compound	space group	theory	remark	direct-transition absorption onset at α = 1 × 10⁴ cm⁻¹ [eV]	calculated blueshift of the absorption onset from the bandgap [eV]	direct-transition absorption onset at α = 10 × 10⁴ cm⁻¹ [eV]	direct absorption coefficient at 589 nm [per μm]	ideal solar cell efficiency for a 0.5 μm thick absorber with direct absorption only [%]
TmOCl	R-3m	r2SCAN+rVV10 shifted to the HSE06 gap	4f levels left out	6.52	0.52	7.06	0.00	0.0